Simulation summary

Al₂Pd₉Te (P4/mmm)
functional: r2SCAN
DOS at EF with SOC: 0.66 per eV per atom

V8Cr (I4/mmm)
functional: r2SCAN
average Bader charge of V: 0.08 e
average Bader charge of Cr: -0.64 e

Sn₄Ca₂Sr (C2/c)
functional: r2SCAN
average Bader charge of Sr: 1.37 e
average Bader charge of Ca: 1.33 e
average Bader charge of Sn: -1.01 e

Zr₃C₂N (C2/c)
functional: r2SCAN
remark: metallic, and in good metals electrons carry most of the heat
ratio of bulk to shear moduli (K/G): 1.31
longitudinal elastic wave velocity (vl): 8.50 km/s
transverse sound velocity: 5.23 km/s
average acoustic velocity: 5.77 km/s
Debye temperature θD: 735 K
minimum lattice thermal conductivity: 1.9 W m⁻¹ K⁻¹